Simulation summary

compound; case; method; remark; result
isolated slab with 6 metal-atom layers built from bulk ferroelectric Pca21 ZrO2 in the (001) orientation; bulk polarization along c, both surfaces with 1 HF adsorbed apiece per 27 Å² cell, surface polarity assigned as cleaved; r2SCAN+rVV10; "not checked against measurements; the film left that phase as it relaxed, and what it became depends on the search"; "mean bond length in cation layer 1 (counted from the polarization's positive face) 2.107 Å; mean bond length in cation layer 2 (counted from the polarization's positive face) 2.140 Å; mean bond length in cation layer 3 (counted from the polarization's positive face) 2.141 Å; mean bond length in cation layer 4 (counted from the polarization's positive face) 2.141 Å; mean bond length in cation layer 5 (counted from the polarization's positive face) 2.138 Å; mean bond length in cation layer 6 (counted from the polarization's positive face) 2.112 Å"
unsupported 4-cation-layer HfO2 (-111) slab cleaved from the monoclinic P21/c phase; bare surfaces; r2SCAN+rVV10; not checked against measurements; "mean bond length in cation layer 1 (counted from the surface, mean of both faces) 2.106 Å; mean bond length in cation layer 2 (counted from the surface, mean of both faces) 2.124 Å"
isolated slab with 8 metal-atom layers built from bulk ferroelectric Pca21 Hf0.5Zr0.5O2 in the (011) orientation; polar axis c, Hf and Zr in alternate planes, in-plane lattice relaxed, with areas as cut, with 1 × (OH⁻ added on the positive face and H⁺ added on the negative face) per 37 Å² cell; r2SCAN+rVV10; not checked against measurements; "mean bond length in cation layer 1 (counted from the polarization's positive face) 2.077 Å; mean bond length in cation layer 2 (counted from the polarization's positive face) 2.131 Å; mean bond length in cation layer 3 (counted from the polarization's positive face) 2.141 Å; mean bond length in cation layer 4 (counted from the polarization's positive face) 2.135 Å; mean bond length in cation layer 5 (counted from the polarization's positive face) 2.133 Å; mean bond length in cation layer 6 (counted from the polarization's positive face) 2.134 Å"